Ag2ZnGeTe4 (I-4), wavelength: 1150, thickness: 1500, diameter: 30, bias: 3, gap: HSE06, bands: hse06, hole mobility: 120; a device simulation on DFT inputs (remark: with an input set by hand); photodiode hole mobility μh 120.0 cm² V⁻¹ s⁻¹
Y6CoNi (Pmc21); r2SCAN; maximum local magnetic moment 0.43 Bohr magnetons; spontaneous magnetization 0.06 T; Fermi-level spin polarization magnitude 36 %; E(lowest non-FM order) − E(FM) 10 meV per magnetic atom
Y2Cu2Hg (Cmmm); r2SCAN; net magnetization 0.00 μB per atom
GaAlO3 (Pna21); G₀W₀@r2SCAN (with r2SCAN's spin-orbit coupling added); smallest direct bandgap in single-shot GW (G₀W₀) with spin–orbit effects 6.47 eV; calculated minimum direct gap minus fundamental gap from G0W0 with spin-orbit coupling 0.00 eV
NaAg2GaF6 (P21/c); r2SCAN; calculated band gap 2.57 eV
ZnTe6O13 (R-3); r2SCAN, of the electrons alone, at long wavelengths; birefringence 0.131; refractive index 2.216
SiTeS (P-1), temperature: 300; r2SCAN+rVV10; lattice thermal conductivity κL in the c direction at 300 K from the phonon BTE with the r2SCAN functional 1.17 W m⁻¹ K⁻¹
Sb2AsS2 (C2/m); r2SCAN+D4; incompressibility 32 GPa
α-zinc pyrovanadate, temperature: 300; HSE06; maximum directional lattice thermal conductivity κ_lat at T = 300 K (BTE with HSE06 force constants) 3.31 W m⁻¹ K⁻¹; mean lattice contribution to the thermal conductivity at 300 K with all elements monoisotopic (Boltzmann equation, HSE06) 2.85 W m⁻¹ K⁻¹; four-phonon scattering fraction for heat-carrying phonons at 300 K (BTE, HSE06) 23.5 %; mean free path above which phonons carry half of the heat at 300 K (Boltzmann transport, HSE06) 28.2 nm; lattice thermal conductivity along the a axis at 300 K from the Boltzmann transport equation with HSE06 2.82 W m⁻¹ K⁻¹; κ_lat along the b axis at 300 K from the phonon Boltzmann equation in HSE06 2.41 W m⁻¹ K⁻¹
BiSe4S (P2/m); rev-vdW-DF2; theoretical density 6.26 g/cm3; formation energy ΔEcp relative to the most competing phases 178 meV atom⁻¹; DOS at the Fermi level 0.44 per eV per atom
Ho6NpO12 (R-3); Boltzmann equation in r2SCAN (remark: without scattering by spins); r2SCAN Boltzmann-transport lattice thermal conductivity anisotropy (highest/lowest direction) at 300 K 1.25; smallest principal value of the lattice thermal conductivity tensor at 300 K from the Boltzmann transport equation with r²SCAN 4.45 W m⁻¹ K⁻¹; average lattice thermal conductivity at 300 K from the Boltzmann transport equation with r2SCAN 4.81 W m⁻¹ K⁻¹; average lattice thermal conductivity at 300 K for a grain size of 50 nm (r2SCAN) 2.7 W m⁻¹ K⁻¹
Sc2BiTe (R-3m); r2SCAN+rVV10, with independent particles; imaginary refractive index k of the film at 365 nm 1.82; film refractive index at 365 nm 2.85